Calculated properties

Q: What does r2SCAN give for AlCuGe₂As₄ (I-4)?
A: The density ρ is 5.02 g/cm3, the formation energy with respect to competing phases is 4 meV/atom and the cohesive energy is 3.54 eV per atom.

Q: What does r2SCAN give for TiZr₃O₈ (Fmm2)?
A: The density ρ is 5.62 g/cm3, the formation energy with respect to competing phases is 22 meV/atom and the cohesive energy is 7.32 eV per atom.

Task: estimate the r2SCAN+rVV10 result for Sn₂As₂Te₅ (P-3m1).
Answer: density ρ 6.42 g/cm3 and cohesive energy 2.94 eV per atom

Q: What does r2SCAN give for MoPbCa₂O₆ (Pc)?
A: The density ρ is 5.82 g/cm3 and the cohesive energy is 5.47 eV per atom.

Q: What does r2SCAN+rVV10 give for MgBaSbAs (Imm2)?
A: The density ρ is 5.09 g/cm3 and the cohesive energy is 3.53 eV per atom.

Task: estimate the r2SCAN+rVV10 result for HfOCl₂ (Immm).
Answer: density ρ 5.12 g/cm3, formation energy with respect to competing phases 169 meV/atom and cohesive energy 5.67 eV per atom

Q: What does r2SCAN+rVV10 give for β-gallium oxide hydroxide?
A: The density ρ is 5.48 g/cm3, the formation energy with respect to competing phases is 13 meV/atom and the cohesive energy is 4.53 eV per atom.
In the lab, GaO(OH) (orthorhombic, Pnma) shows a density of 5.23 g/cm³ (298 K).

Q: What does r2SCAN give for Be₂LiBS₄ (I-4)?
A: The density ρ is 2.35 g/cm3, the formation energy with respect to competing phases is 77 meV/atom and the cohesive energy is 4.39 eV per atom.